DFT results

A Si-for-Zr substitution paired with a C-for-O substitution (Si_Zr–C_O) in m-zirconium(IV) oxide (q = +4, 3-coordinate O site, point group C1) was studied in r²SCAN, where its mean distance from C to 2 O neighbours (for the defect's C) equals 1.276 Å, its mean distance from Si to 2 O neighbours (for the defect's Si) equals 1.721 Å and its net spin moment equals 0 μB.
Within RPBE at r²SCAN's lattice, a Si-for-Hf substitution paired with a C-for-O substitution (Si_Hf–C_O) in monoclinic hafnium(IV) oxide (space group P21/c) (q = +2, 3-coordinate O site, point group C1) is found to have a mean distance from C to 2 O neighbours (for the defect's C) of 1.460 Å and a mean distance from Si to 2 O neighbours (for the defect's Si) of 1.765 Å.